Calculated properties

r2SCAN molecular dynamics run on gallium antimonide GaSb (space group F4̄3m, no. 216), recoil event initiated on the gallium sublattice, PKA bonded to 4 Sb, 144-atom supercell, T = 0 K, recoil about 3° off [100] and 53° from the direction to a bonded neighbor, impact parameter 2.0 Å with the Sb atom 4.7 Å ahead (remark: not checked against measurements) finished: stored energy of the relaxed damage for a recoil energy of 13.1 eV = 1.40 eV, stored energy of the relaxed damage for a recoil energy of 14.3 eV = 4.17 eV
PBEsol on r2SCAN geometries run on BN, recoil event initiated on the nitrogen sublattice, hexagonal BN structure, atom with 3 B neighbours, 192 atoms at 0 K, lattice from r2SCAN+rVV10, recoil direction [-0.1 -0.52 0.62 1] (77° from a bond), passing 1.2 Å from the B atom 3.0 Å along the path, one run with a 24.8 eV recoil (remark: not checked against measurements) finished: stored energy E_stored of the displacement damage after structural relaxation = 8.78 eV
HSE06 on r2SCAN geometries run on hafnium oxide HfO₂, recoil event initiated on the oxygen sublattice, monoclinic baddeleyite, a < b < c, β = 99°, bonded to 3 Hf, 192-atom supercell at 0 K, recoil along [1 -0.98 0.34], 17° from pointing at a bonded neighbour, impact parameter 0.6 Å to the Hf atom 2.0 Å ahead, single trajectory at 42.8 eV recoil energy (remark: not checked against measurements) finished: stored energy E_stored of the displacement damage after structural relaxation = 5.21 eV